Computed values

Crystal  Space group  System  Theory  Shortest bond length of Nb at the dislocation core in the 0 charge state [Å]  Loewdin partial charge of the niobium atom at the dislocation core, for overall defect charge 0 [e]  Hirshfeld μ(Nb), core site, charge state 0 [Bohr magnetons]  Distance r from the core center, most stable site, charge state 0 [Å]  Percentage excess in Voronoi volume, in the pristine core, at its preferred site in charge state 0 [%]
SiC  P63mc  Nb on Si's site at the threading edge (a-type) dislocation, 4H polytype, Burgers vector 1/3⟨11-20⟩, line along [0001], glide plane (1-100), lowest core structure found, one defect per 10.1 Å of line  r²SCAN  1.93  1.07  0.16  0.8  36.3